Calculated properties

tin mercury selenide (SnHgSe2) [Pmmn] was studied in optPBE-vdW (remark: doubtful), where its imaginary part of the refractive index at 589 nm equals 3.187.